formula, symmetry, system, functional, result
zinc(II) selenide (ZnSe), -, "+2% equibiaxial strain in (001), other strain components zero", GGA-PBE, strain energy 7.070 meV atom⁻¹; mean in-plane normal stress in the tension-positive convention 2.292 GPa
magnesium indium carbide Mg3InC, Pm-3m, -, PBEsol+SOC, density of states within about 0.2 eV of the Fermi energy 0.320 states/eV per atom